* CHCHCHCCCHO adsorbate on Ru(10$\bar{1}$1): optB88-vdW//rev-vdW-DF2 (remark: the same calculation in rev-vdW-DF2 missed its lab check) E$_{form}$ (ref. CH$_{4}$(g), H$_{2}$O(g), H$_{2}$(g)) 4.91 eV
* SiH$_{2}$OC(CH$_{3}$)(CHC(CH$_{3}$)(O)) adsorbed on the Mo (111) facet: RPBE//rev-vdW-DF2 (remark: the same calculation in rev-vdW-DF2 missed its lab check; some starts fell apart, so it may be short-lived) ΔE$_{form}$ (ref. CH$_{4}$(g), H$_{2}$O(g), SiH$_{4}$(g), H$_{2}$(g)) 3.39 eV